DFT results

| Formula | Space group | System | Functional | Result |
|---|---|---|---|---|
| Al12 Ni1 Pt1 | P1̄ | - | SG4 | density of states within about 0.4 eV of the Fermi energy 0.362 states/eV per atom |
| Fe4 Ge1 | I4/m | up-up-down spin configuration | PBEsol | density of states within about 0.4 eV of the Fermi energy 1.397 states/eV per atom; spin polarisation near the Fermi level -6.23 %; maximum site-projected spin moment 1.820 Bohr magnetons; total energy with respect to the ferromagnetically initialised state 214.5 meV per Fe atom |
| Si1 Te1 | Cmc2₁ | initial space group Cmc21 | LDA | cell volume per atom 26 Å^3/atom |
| In3 Ti2 | Fdd2 | - | r²SCAN | density of states within about 0.2 eV of the Fermi energy 0.578 states/eV per atom |
| Ag1 Co4 Ni1 | P6̄m2 | - | HSEsol | density of states within about 0.2 eV of the Fermi energy 0.261 states/eV per atom; spin polarisation near the Fermi level -15.95 %; maximum site-projected spin moment 2.200 Bohr magnetons |
| CBrN | I4mm | at 4 GPa | DD-RSH-CAM | calculated direct band gap 7.263 eV |
| Ag2 S4 Sn1 Zn1 | Aem2 | - | PBEsol | energy difference ΔE with respect to the I4̄2m ordered configuration -4.609 meV atom⁻¹ |
| V4Pt3Co | P4/mmm | on the lattice of V4Ru3Co | PBEsol | density of states within about 0.2 eV of the Fermi energy 1.664 states/eV per atom; spin polarisation near the Fermi level 4.98 %; maximum site-projected spin moment 0.294 Bohr magnetons |